First-principles data

noncentrosymmetric orthorhombic Pca2₁ polymorph of Hf0.5Zr0.5O2, in-plane cell vectors of the polar phase's (111) plane scaled by -2% biaxial strain, own orientation of lowest energy, one special quasi-random Hf16Zr16O64 cell | r2SCAN+rVV10 (remark: not checked against measurements) | energy relative to the polar Pca21 film: -0.3 meV per formula unit
germanium-doped ZrO2, antipolar orthorhombic phase (Pbca), dopant concentration 6.25% of cation sites, in-plane cell vectors of the polar phase's (001) plane scaled by -2% biaxial strain, own orientation of lowest energy, one special quasi-random Zr30Ge2O64 cell | r2SCAN+rVV10 (remark: not checked against measurements) | energy relative to the polar Pca21 film: -7.0 meV per formula unit
tetragonal (P42/nmc) HfO2 doped with 6.25 at.% Ti (cation basis), in-plane cell vectors of the polar phase's (111) plane scaled by +3% biaxial strain, own orientation of lowest energy, one special quasi-random Hf30Ti2O64 cell | r2SCAN+rVV10 (remark: this method missed its lab check; the tetragonal cell is distorted, and is tetragonal only on average) | energy relative to the polar Pca21 film: 18.4 meV per formula unit
Y-doped polar orthorhombic Hf0.5Zr0.5O2 (Pca2₁) with Y on 6.25% of cation sites and charge-compensating vacancies on 1.56% of O sites, in-plane cell vectors of the polar phase's (111) plane scaled by +2% biaxial strain, own orientation of lowest energy, one special quasi-random Hf15Zr15Y2O63 cell | r²SCAN (remark: not checked against measurements) | energy relative to the polar Pca21 film: 0.0 meV per formula unit
antipolar orthorhombic Pbca Hf0.5Zr0.5O2 with a lanthanum cation fraction of 6.25% and a compensating oxygen-vacancy concentration of 1.56% of O sites, in-plane cell vectors of the polar phase's (111) plane scaled by +3% biaxial strain, own orientation of lowest energy, one special quasi-random Hf15Zr15La2O63 cell | LDA (remark: not checked against measurements) | energy relative to the polar Pca21 film: -12.9 meV per formula unit
Gd-doped polar orthorhombic ZrO2 (Pca2₁) with Gd on 6.25% of cation sites and charge-compensating vacancies on 1.56% of O sites, in-plane cell vectors of the polar phase's (001) plane scaled by 0% biaxial strain, own orientation of lowest energy, one special quasi-random Zr30Gd2O63 cell | LDA (remark: not checked against measurements) | energy relative to the polar Pca21 film: 0.0 meV per formula unit
antipolar orthorhombic Pbca ZrO2 with an yttrium cation fraction of 6.25% and a compensating oxygen-vacancy concentration of 1.56% of O sites, in-plane cell vectors of the polar phase's (001) plane scaled by -2% biaxial strain, own orientation of lowest energy, one special quasi-random Zr30Y2O63 cell | r2SCAN+rVV10 (remark: not checked against measurements) | energy relative to the polar Pca21 film: -39.2 meV per formula unit
Al-doped polar orthorhombic HfO2 (Pca2₁) with Al on 6.25% of cation sites and charge-compensating vacancies on 1.56% of O sites, in-plane cell vectors of the polar phase's (001) plane scaled by -2% biaxial strain, own orientation of lowest energy, one special quasi-random Hf30Al2O63 cell | HSE06 on r2SCAN+rVV10 geometries (remark: not checked against measurements) | energy relative to the polar Pca21 film: -29.5 meV per formula unit
monoclinic (P21/c) HfO2, clamped to the polar phase's (101) plane at +1% biaxial strain, in its own lowest orientation | PBEsol (remark: not checked against measurements; the monoclinic phase is strongly distorted) | energy relative to the polar Pca21 film: 71.4 meV per formula unit
Hf0.5Zr0.5O2:Al (6.25 cat%) in the monoclinic P21/c phase with compensating V_O on 1.56% of sites, in-plane cell vectors of the polar phase's (111) plane scaled by +1% biaxial strain, own orientation of lowest energy, one special quasi-random Hf15Zr15Al2O63 cell | PBEsol (remark: not checked against measurements; the monoclinic phase is strongly distorted) | energy relative to the polar Pca21 film: 39.7 meV per formula unit
Sc-doped polar orthorhombic ZrO2 (Pca2₁) with Sc on 6.25% of cation sites and charge-compensating vacancies on 1.56% of O sites, in-plane cell vectors of the polar phase's (111) plane scaled by 0% biaxial strain, own orientation of lowest energy, one special quasi-random Zr30Sc2O63 cell | LDA (remark: not checked against measurements) | energy relative to the polar Pca21 film: -0.3 meV per formula unit
P42/nmc tetragonal Hf0.5Zr0.5O2, Mg on 3.12% of cation sites, compensating O vacancies on 1.56% of O sites, in-plane cell vectors of the polar phase's (001) plane scaled by -1% biaxial strain, own orientation of lowest energy, one special quasi-random Zr16Hf15MgO63 cell | HSE06 on r2SCAN+rVV10 geometries (remark: the same calculation in r2SCAN+rVV10 missed its lab check) | energy relative to the polar Pca21 film: 38.8 meV per formula unit
ZrO2:Al (6.25 cat%) in the monoclinic P21/c phase with compensating V_O on 1.56% of sites, in-plane cell vectors of the polar phase's (001) plane scaled by -3% biaxial strain, own orientation of lowest energy, one special quasi-random Zr30Al2O63 cell | r2SCAN+rVV10 (remark: not checked against measurements) | energy relative to the polar Pca21 film: -21.4 meV per formula unit
monoclinic (P21/c) HfO2 with Ce on 6.25% of the cation sites, clamped to the polar phase's (111) plane at +3% biaxial strain, in its own lowest orientation, one quasi-random Hf30Ce2O64 cell | r²SCAN (remark: not checked against measurements) | energy relative to the polar Pca21 film: -46.5 meV per formula unit
antipolar orthorhombic Pbca ZrO2 with a barium cation fraction of 3.12% and a compensating oxygen-vacancy concentration of 1.56% of O sites, in-plane cell vectors of the polar phase's (111) plane scaled by +2% biaxial strain, own orientation of lowest energy, one special quasi-random Zr31BaO63 cell | r²SCAN (remark: not checked against measurements) | energy relative to the polar Pca21 film: 1.9 meV per formula unit
antipolar orthorhombic (Pbca) Hf0.5Zr0.5O2 with Ce on 6.25% of the cation sites, clamped to the polar phase's (111) plane at +3% biaxial strain, in its own lowest orientation, one quasi-random Hf15Zr15Ce2O64 cell | PBEsol (remark: not checked against measurements) | energy relative to the polar Pca21 film: -0.3 meV per formula unit
Gd-doped polar orthorhombic Hf0.5Zr0.5O2 (Pca2₁) with Gd on 6.25% of cation sites and charge-compensating vacancies on 1.56% of O sites, in-plane cell vectors of the polar phase's (111) plane scaled by +3% biaxial strain, own orientation of lowest energy, one special quasi-random Hf15Zr15Gd2O63 cell | PBEsol (remark: not checked against measurements) | energy relative to the polar Pca21 film: 0.0 meV per formula unit
antipolar orthorhombic Pbca ZrO2 with a strontium cation fraction of 3.12% and a compensating oxygen-vacancy concentration of 1.56% of O sites, in-plane cell vectors of the polar phase's (001) plane scaled by 0% biaxial strain, own orientation of lowest energy, one special quasi-random Zr31SrO63 cell | r²SCAN (remark: not checked against measurements) | energy relative to the polar Pca21 film: -8.8 meV per formula unit
tetragonal (P42/nmc) ZrO2 doped with 6.25 at.% Ti (cation basis), in-plane cell vectors of the polar phase's (111) plane scaled by +2% biaxial strain, own orientation of lowest energy, one special quasi-random Zr30Ti2O64 cell | HSE06 on r2SCAN+rVV10 geometries (remark: the same calculation in r2SCAN+rVV10 missed its lab check) | energy relative to the polar Pca21 film: 5.9 meV per formula unit
tetragonal polymorph of ZrO2 (P42/nmc) with 6.25% of its cation sites taken by Y and 6.25% by Nb, in-plane cell vectors of the polar phase's (001) plane scaled by -2% biaxial strain, own orientation of lowest energy, one special quasi-random Zr28Y2Nb2O64 cell | PBEsol (remark: the same calculation in r2SCAN+rVV10 missed its lab check) | energy relative to the polar Pca21 film: -0.8 meV per formula unit
Sc-doped polar orthorhombic Hf0.5Zr0.5O2 (Pca2₁) with Sc on 6.25% of cation sites and charge-compensating vacancies on 1.56% of O sites, in-plane cell vectors of the polar phase's (111) plane scaled by -2% biaxial strain, own orientation of lowest energy, one special quasi-random Hf15Zr15Sc2O63 cell | HSE06 on r2SCAN+rVV10 geometries (remark: not checked against measurements) | energy relative to the polar Pca21 film: -1.1 meV per formula unit
Mg-doped polar orthorhombic ZrO2 (Pca2₁) with Mg on 3.12% of cation sites and charge-compensating vacancies on 1.56% of O sites, in-plane cell vectors of the polar phase's (001) plane scaled by -1% biaxial strain, own orientation of lowest energy, one special quasi-random Zr31MgO63 cell | r2SCAN+rVV10 (remark: not checked against measurements) | energy relative to the polar Pca21 film: 0.0 meV per formula unit
Pca2₁ ZrO2 with 6.25% Ce on the cation sites, in-plane cell vectors of the polar phase's (001) plane scaled by -3% biaxial strain, own orientation of lowest energy, one special quasi-random Zr30Ce2O64 cell | LDA (remark: not checked against measurements) | energy relative to the polar Pca21 film: -62.2 meV per formula unit
Ga-doped polar orthorhombic Hf0.5Zr0.5O2 (Pca2₁) with Ga on 6.25% of cation sites and charge-compensating vacancies on 1.56% of O sites, in-plane cell vectors of the polar phase's (111) plane scaled by -1% biaxial strain, own orientation of lowest energy, one special quasi-random Hf15Zr15Ga2O63 cell | HSE06 on r2SCAN+rVV10 geometries (remark: not checked against measurements) | energy relative to the polar Pca21 film: 0.0 meV per formula unit